r²SCAN+rVV10 gives Gd-doped tetragonal (P42/nmc) ZrO2 with Gd on 6.25% of cation sites and compensating vacancies on 1.56% of O sites (in-plane lattice fixed to the polar phase's (111) plane at -2% biaxial strain, most stable orientation of this phase, one Zr30Gd2O63 special quasirandom structure) an ECN of Gd of 7.8, a mean Gd bond length of 2.338 angstrom, an ECN of Zr of 6.7, a mean Zr bond length of 2.150 angstrom, an ECN of O of 3.4 and a mean O bond length of 2.159 angstrom.